DFT results

## amorphous 2:1:1 indium-gallium-zinc oxide, O atom (bonded to 1 In, 2 Ga and 1 Zn at 1.87 to 2.32 Å), defect-free quenched configuration #7
r2SCAN results
remark: such values missed their lab check; a learned potential made the glass
nuclear quadrupole coupling constant C_Q of ¹⁷O: 2.96 MHz
asymmetry η_Q of the quadrupole coupling tensor: 0.68

## amorphous SiO₂ surface bearing 4.1 OH per square nanometre, etch step (*O)2SiF2 + HF(g) + H2O(g) → (*O)SiF3 + *OH + H2O(g) (HF breaking the Si-O back bond, with H2O as the proton's relay; once the site has reacted with 1 HF), four-coordinate silicon site, initial bond distances 1.57 and 1.57 Å to fluorine, 1.61 and 1.61 Å to oxygen, 1.45 nm² cell
ωB97M-V//r2SCAN+rVV10 results
remark: not checked against measurements; one patch of a glass that a learned potential made; one site of one small amorphous model; the surface is metastable, as it has a lower form
ΔE_co-ads of the two molecules prior to reaction (negative means binding): -1.25 eV
reaction energy from the separated reactants to the separated products: -0.58 eV
E(adsorbed products) − E(separated reactants): -1.31 eV
product desorption energy: 0.73 eV

## β-Si₃N₄, Rh at an interstitial site (Rhᵢ), spin magnetic moments of 1 and 2 μB in charge states +2 and +1, respectively
HISS results
generalized coordinate change ΔQ, charge states +2/+1: 1.60 amu^½ Å
largest atomic displacement between the +2 and +1 charge states: 0.18 Å

## molecule of O₂ occupying an interstice in an amorphous oxide of Ga and Zn in the atomic ratio 1:5, cavity-adjacent site, triplet η¹-O₂ when q = 0, terminal O not metal-coordinated, bound O at r(Zn–O) = 2.46 Å, E_C − E_F = 0, relative to O₂(g)
DD-PBE0 results
remark: a learned potential made the glass; not checked against measurements, and a related check on crystals missed; without dispersion; one site in one model; includes a lasting rearrangement of the glass
E_form, charge state -1: -0.74 eV
E_form, charge state -2: -1.62 eV

## amorphous 1:1:4 indium-gallium-zinc oxide, Zn atom (bonded to 5 O at 2.00 to 2.24 Å), defect-free quenched configuration #1
LAK on r2SCAN geometries results
remark: such values missed their lab check; a learned potential made the glass
⁶⁷Zn NMR quadrupolar coupling parameter C_Q: 13.9 MHz

## diamond cubic Si, interstitial Mg (Mgᵢ) diffusion, path: the lowest for long-range travel, charge +2
PBEsol results
remark: the same calculation in r2SCAN missed its lab check
pressure derivative of the migration barrier, dE_m/dP: 4.3 Å³
slope of migration energy vs. tensile biaxial strain in the (001) plane: -30 meV/%
minimum strain derivative of the migration barrier over orientations, uniaxial stress along [110] (tensile strain positive): -38 meV/%
max. dE_m/dε over orientations (uniaxial stress ∥ [110], tensile ε > 0): 10 meV/%

## ZrO₂ (polar orthorhombic, No. 29) doped with Y and Nb on 6.25% and 6.25% of the cation sites respectively, ε_biax = 0%, (001) film, one Zr₂₈Y₂Nb₂O₆₄ SQS, monodomain, axes: 1 long, 3 along P (P = 0 in fluorite)
r2SCAN results
remark: not checked against measurements
elastic constant C11: 331 GPa
elastic constant C22: 376 GPa
elastic constant C33: 370 GPa
elastic constant C23: 122 GPa
elastic constant C13: 96 GPa
elastic constant C12: 126 GPa

## the aqueous equilibrium [Ge(OH)4] + H3PO4 ⇌ [Ge(H2PO4)(OH)3(H2O)], ligand, in any protonation state: phosphate
ωB97M-V/SMD//B3LYP-D4 with 12 explicit outer waters results
remark: not checked against measurements, and ωB97M-V/SMD's mean absolute error on binding constants is 1.8 log units
log K value for the reaction at 25 °C: 0.2
standard Gibbs energy of reaction (Δ_rG°) at 25 °C: -1.0 kJ/mol

## the transition state of the gas-phase silylation RhH(CO)4 + Si2H6 → Rh(SiH3)(CO)4 + SiH4, singlet path
ωB97X-D3(BJ) results
Rh···H separation in the bond undergoing cleavage: 2.26 Å
Rh-H Mayer bond order (breaking bond): 0.14
breaking-bond distance r(Si–Si): 2.56 Å
Mayer bond order of the breaking Si-Si bond: 0.49
forming Rh–Si bond length: 3.15 Å
MBO(Rh···Si) for the bond being formed: 0.19

## single rhenium atom on free-standing graphene with a divacancy whose 4 rim carbons each carry one H, saddle-point geometry for through-sheet diffusion
r2SCAN+rVV10 results
remark: the highest hop lies on one face, not in the crossing
normal distance to the central plane of the 2D layer: 1.71 Å
electrons lost by Re according to Bader charge analysis: 0.58 e
Hirshfeld moment on Re: 4.07 Bohr magnetons
total magnetic moment: 5 Bohr magnetons
minimum Re–C distance: 2.08 Å
sheet deformation energy: 1.00 eV

## zincite (ZnO), Al substituting for Zn next to a vacant Zn site (Al_{Zn}–Va_{Zn}), most stable configuration of each charge state
HSEsol results
remark: not checked against measurements
trace of the relaxation volume tensor for q = -1, E_F at the VBM: -2.8 Å³
defect relaxation volume in charge state -1 at E_F = E_CBM: -5.2 Å³
dE_f/dε_∥ ((001) biaxial strain, tension positive, charge state -1, E_F = E_VBM): 9 meV/%
rate of change of the formation energy with uniaxial-stress tensile strain along [100], q = -1, Fermi energy at the valence band edge, lowest value over orientations: -7 meV/%
strain coefficient of the formation energy (tension positive) for uniaxial loading along [100] with free lateral relaxation, most positive over orientations, charge -1, Fermi level at E_V: 9 meV/%

## gaseous Co(NH2NH)(tmeda)Cl, tmeda: tetramethylethylenediamine
ωB97X-D3(BJ) results
μ: 6.50 D

## CuAl₂ [I4/mcm], freestanding 3-nm-thick (101)-oriented thin film, 48-atomic-layer slab, both surfaces Al-terminated, unrelaxed spacing of 0.34 Å to the subsurface Cu layer, T = 300 K, transport along [11̄1̄]
PBEsol on rescaled r2SCAN geometries results
remark: not checked against measurements
G_ball/W (ΔE_F = -0.2 eV): 23.2 G₀/nm
G_ball/W (ΔE_F = -0.1 eV): 23.3 G₀/nm
G_ball/W (ΔE_F = +0.1 eV): 21.9 G₀/nm
G_ball/W (ΔE_F = +0.2 eV): 22.9 G₀/nm

## the gas-phase reaction HCl + Si(NH2)4 → NH3 + SiCl(NH2)3, second reactant: a molecular model of an amino group; surface modeled: silicon nitride
transition-state theory with Eckart tunneling on PW6B95-D3(BJ)//ωB97X-D3(BJ) results
remark: not checked against measurements; overstated, as the saddle lies below the reactants
common logarithm of the high-pressure limiting rate coefficient in cm³ molecule⁻¹ s⁻¹ at 100 °C: -10.9
common logarithm of the high-pressure limiting rate coefficient in cm³ molecule⁻¹ s⁻¹ at 200 °C: -11.4
common logarithm of the high-pressure limiting rate coefficient in cm³ molecule⁻¹ s⁻¹ at 300 °C: -11.7
common logarithm of the high-pressure limiting rate coefficient in cm³ molecule⁻¹ s⁻¹ at 400 °C: -11.9

## interstitial Na atom in borosilicate glass with a B:Si ratio of 4:15, charge q = +1, average of all cells
r2SCAN results
remark: the glass is a bond-switching model
Q_Bader(Na) at the initial minimum of the migration path: 0.93 e
total magnetic moment in the initial state of migration: 0 Bohr magnetons
closest-atom distance from Na at the starting site for migration: 2.46 Å
E_strain of the glass (initial state of migration): 0.40 eV

## gaseous NbCl5(NHMe2)
PBE0-D3(BJ) results
μ: 4.52 D
HOMO eigenvalue: -8.46 eV
calculated HOMO–LUMO gap: 4.64 eV
zero-point vibrational energy: 271.7 kJ/mol
standard molar entropy S°_m(298 K): 493 J/(mol K)
calculated harmonic wavenumber of the strongest IR absorption band: 383 cm-1